Calculated properties

Q: What does HSE06+SOC give for electrons in the conduction band of anorpiment (arsenic trisulfide)?
A: The Seebeck coefficient α for a doping density of 1e+18/cm³ at 900 K is -707 uV/K, the Seebeck coefficient α for a doping density of 1e+19/cm³ at 900 K is -508 uV/K, the Seebeck coefficient α for a doping density of 1e+20/cm³ at 900 K is -312 uV/K and the Seebeck coefficient α for a doping density of 1e+21/cm³ at 900 K is -129 uV/K.